DFT results

Hg₂PbSiP₄ in I4̄, No. 82 / r2SCAN / C33 93.50 GPa / C44 45.31 GPa / polycrystalline Poisson's ratio ν (Hill average) 0.289 / polycrystalline P-wave velocity 4.129 km/s / transverse acoustic velocity vT in polycrystalline form 2.249 km/s / Debye temperature from elastic constants 259.1 K
MgSnCl6 in R-3 / HSE06 / C33 62.96 GPa / C44 23.29 GPa / polycrystalline P-wave velocity 4.044 km/s / transverse acoustic velocity vT in polycrystalline form 2.474 km/s / Debye temperature from elastic constants 281.4 K
ScAuAl in P-62m / PBEsol / C33 130.6 GPa / C44 84.63 GPa / polycrystalline Poisson's ratio ν (Hill average) 0.285 / polycrystalline P-wave velocity 4.865 km/s / transverse acoustic velocity vT in polycrystalline form 2.669 km/s / Debye temperature from elastic constants 337.8 K
MoNi7 in P-6m2 / r2SCAN / C33 416.6 GPa / C44 66.93 GPa / polycrystalline Poisson's ratio ν (Hill average) 0.336 / polycrystalline P-wave velocity 6.121 km/s / transverse acoustic velocity vT in polycrystalline form 3.041 km/s / Debye temperature from elastic constants 456.7 K
MnRh₂Cd₄ in P4/mmm, No. 123 / r2SCAN / C33 121.6 GPa / C44 56.44 GPa / maximum spin magnetic moment on a single atom 4.268 μ_B / polycrystalline Poisson's ratio ν (Hill average) 0.371 / polycrystalline P-wave velocity 3.960 km/s / transverse acoustic velocity vT in polycrystalline form 1.792 km/s
LaRhGa4Si2 in P4/mmm, on the lattice of LaRhAl4Si2 / PBEsol / C33 145.6 GPa / C44 57.18 GPa / polycrystalline Poisson's ratio ν (Hill average) 0.347 / polycrystalline P-wave velocity 4.730 km/s / transverse acoustic velocity vT in polycrystalline form 2.290 km/s / Debye temperature from elastic constants 293.2 K
TeAsCl in P3m1, No. 156 / PBEsol+D3(BJ) / C33 54.80 GPa / C44 24.62 GPa / polycrystalline Poisson's ratio ν (Hill average) 0.251
Hf₂RuAl₃ in P6₃/mmc, No. 194 / PBEsol / C33 285.6 GPa / C44 110.0 GPa / polycrystalline Poisson's ratio ν (Hill average) 0.246 / polycrystalline P-wave velocity 5.532 km/s / transverse acoustic velocity vT in polycrystalline form 3.209 km/s / Debye temperature from elastic constants 416.8 K